Task: estimate the PBE0-D3(BJ) result for the gas-phase reaction GaCl(OH)2 → Ga(OH)2 + Cl.
Answer: r(Ga-Cl), leaving ligand, reactant geometry 2.128 Å, total Mayer-Wiberg bond order to the leaving ligand 0.94, relaxed force constant of the breaking bond 243 N/m, Q_Bader(L), L = leaving ligand, reactant geometry -0.59 e and non-ZPE-corrected dissociation energy to fragments in their unrelaxed geometries 421 kJ/mol

Task: estimate the PBE0-D3(BJ) result for the gas-phase reaction GaCl2(Me-amd) → GaCl(Me-amd) + Cl (Me-amd: N,N'-dimethylacetamidinato).
Answer: r(Ga-Cl), leaving ligand, reactant geometry 2.142 Å, total Mayer-Wiberg bond order to the leaving ligand 0.92, relaxed force constant of the breaking bond 229 N/m, Q_Bader(L), L = leaving ligand, reactant geometry -0.62 e and non-ZPE-corrected dissociation energy to fragments in their unrelaxed geometries 445 kJ/mol